Simulation summary

triclinic InGa<sub>2</sub>AlN<sub>2</sub>P<sub>2</sub> [P1]
functional: TM
remark: doubtful: it includes the strain energy of another functional's geometry
enthalpy of mixing ΔH<sub>mix</sub> from the Cm end members In<sub>3</sub>AlN<sub>2</sub>P<sub>2</sub> and Ga<sub>3</sub>AlN<sub>2</sub>P<sub>2</sub>: 40.40 meV/atom